We ran r2SCAN on Sc6MnNi (space group P2_1/m) (remark: the magnetic order is undecided) and found that its maximum local moment m_max is 3.44 μB, its magnetisation μ0M is 0.08 T, its abs((N_↑ − N_↓)/(N_↑ + N_↓)) at EF is 28 % and its energy gain of the FM state over the most stable alternative spin configuration is 3 meV per magnetic atom. When NiSi(BO3)2 (space group R-3) (double counting: following, bands: pbesol, kelvin: 600) is calculated with PBEsol+DMFT at 600 K, paramagnetic, the largest screened local moment along one axis from paramagnetic DMFT is 1.90 μB and the largest DMFT instantaneous on-site magnetic moment (z component) is 1.92 μB.